First-principles data

Q: What does PBEsol give for hexagonal Ba2CuZnSn2 (P-6m2, #187)?
A: The calculated band-gap energy is 0.00 eV.

Q: What does PBEsol give for trigonal Co3Ag2Ni3 (P3m1, #156)?
A: The transverse elastic wave velocity in the polycrystal is 2.609 km/s and the Θ_D (elastic) is 380.2 K.

Task: estimate the SevenNet-0 (machine-learned potential) result for tetragonal Ti3Zn2Al (P4/mmm, #123).
Answer: lowest zone-center optical phonon frequency (negative if imaginary) 86.22 cm^-1

Q: What does MN15 give for Ag2Al2Se3Te (C2) (-1% biaxial strain in the (001) plane)?
A: The calculated min. direct gap is 3.517 eV.

Q: What does PBEsol give for tetragonal ScB2C2 (I4/mcm, #140)?
A: The volume is 8.9 Å³ per atom.

Q: What does PET-MAD-S 1.6 (machine-learned potential) give for CdHgS2 (P-4m2) (1 + 1 superlattice)?
A: The volume is 25.8 Å³ per atom.

Q: What does PBEsol give for trigonal Pt7Ni2 (P-31m, #162) (ε_biax = +0.8% in the (11-20) plane)?
A: The DOS near E_F (about ±0.2 eV) is 1.594 states/eV per atom, the spin polarization near E_F is -41.18 %, the maximum site-projected spin moment is 0.886 μB, the energy relative to the unstrained structure is 2.234 meV atom⁻¹ and the average in-plane stress (tensile positive) is 3.134 GPa.

Task: estimate the PBEsol result for trigonal GeHf2Te3 (P-3m1, #164).
Answer: volume 24.3 Å³ per atom

Task: estimate the r2SCAN+D3(BJ)-ATM result for Ba2OsO6 (P-3m1) (remark: doubtful: it includes the strain energy of another functional's geometry).
Answer: formation energy -2.16 eV atom⁻¹

Q: What does r2SCAN give for monoclinic CuAu2Ag6Sn3 (C2/m, #12)?
A: The transverse elastic wave velocity in the polycrystal is 1.363 km/s and the Θ_D (elastic) is 174.2 K.

Q: What does PBE0 give for CsMgZnBO3Br2 (R3)?
A: The bulk modulus K is 34 GPa.

Task: estimate the PBEsol result for monoclinic Na2LaBiTeS3 (Pm, #6) (uniaxially strained by +0.5% along [001]) (remark: without LO-TO splitting).
Answer: top zone-centre optical mode 243 cm^-1

Q: What does MS-B86bl give for hexagonal Ti4PdInC2 (P-6m2, #187)?
A: The formation energy is -0.72 eV atom⁻¹.

Q: What does PBEsol give for tetragonal BSi2As (I-42d, #122) (ε_biax = +0.5% in the (100) plane)?
A: The energy relative to the unstrained structure is 0.532 meV atom⁻¹ and the average in-plane stress (tensile positive) is 1.049 GPa.

Q: What does rVV10 give for rhombohedral ScAs3S6 (R3m, #160)?
A: The m_e* is 0.23 m0.

Q: What does MS2 give for cubic AuCdCuZn (F-43m, #216)?
A: The calculated band-gap energy is 0.00 eV.